Ca3Fe2Si3O12 [No. 230] by r2SCAN+U → net magnetic moment μ 0.00 Bohr magnetons per atom
CrRhTaO6 [P42nm] by r2SCAN+U → net magnetic moment μ 0.22 Bohr magnetons per atom
Sc2Ti2Ge2C [No. 139] by r²SCAN → net magnetic moment μ 0.24 Bohr magnetons per atom
CaTi4Se8 [No. 166] by r²SCAN → net magnetic moment μ 0.00 Bohr magnetons per atom
Ni3TeO6 (nickel orthotellurate) [No. 146] by r2SCAN+U → net magnetic moment μ 0.00 Bohr magnetons per atom
Nb4MoS8 [P63/mmc] by r²SCAN → net magnetic moment μ 0.00 Bohr magnetons per atom
Hf5MnCo4 [No. 123] by r²SCAN → net magnetic moment μ 0.32 Bohr magnetons per atom
Rb2PuBr2Cl4 [C2/m] by r2SCAN+U → net magnetic moment μ 0.44 Bohr magnetons per atom
Yb2ZnSe4 [No. 227] by r2SCAN+rVV10 → net magnetic moment μ 0.00 Bohr magnetons per atom
Ba2ScTeO6 [No. 225] by r²SCAN → net magnetic moment μ 0.00 Bohr magnetons per atom
YbNiIr [No. 74] by r²SCAN → net magnetic moment μ 0.14 Bohr magnetons per atom
MnPt2Zn8 [No. 71] by r²SCAN → net magnetic moment μ 0.00 Bohr magnetons per atom
CeEuTe4 [No. 99] by r2SCAN+rVV10 → net magnetic moment μ 1.26 Bohr magnetons per atom
La2Y [No. 62] by r²SCAN → net magnetic moment μ 0.00 Bohr magnetons per atom
La10Si3Sb3 [No. 189] by r²SCAN → net magnetic moment μ 0.40 Bohr magnetons per atom
Sr2LaNi9 [No. 166] by r²SCAN → net magnetic moment μ 0.19 Bohr magnetons per atom
Ba2AgUS5 [No. 36] by r2SCAN+rVV10 → net magnetic moment μ 0.00 Bohr magnetons per atom
C8H10N4NiO6 [P21/c] by r2SCAN+rVV10 → net magnetic moment μ 0.00 Bohr magnetons per atom
BaCaCrF7 [No. 14] by r2SCAN+U → net magnetic moment μ 0.30 Bohr magnetons per atom
La2Co12Si7 [No. 174] by r²SCAN → net magnetic moment μ 0.00 Bohr magnetons per atom
Ta6Mo5Co [Immm] by r²SCAN → net magnetic moment μ 0.00 Bohr magnetons per atom
EuPt4Hg [No. 216] by r²SCAN → net magnetic moment μ 0.00 Bohr magnetons per atom
Mn2P4O13 [P21/c] by r2SCAN+U → net magnetic moment μ 0.00 Bohr magnetons per atom
Sr2LaAl2O7 [No. 139] by r²SCAN → net magnetic moment μ 0.08 Bohr magnetons per atom